Q: What does GGA-PBEsol give for Al at the Σ7 symmetric tilt grain boundary of bcc Mo with boundary plane (321) and tilt axis [-111] (solute concentration at the boundary of 1 atom/0.93 nm²) (remark: the same calculation in r2SCAN missed its lab check)?
A: The min E_seg vs. substitutional solute in bulk Mo (E_seg < 0: segregation favored) is -0.34 eV.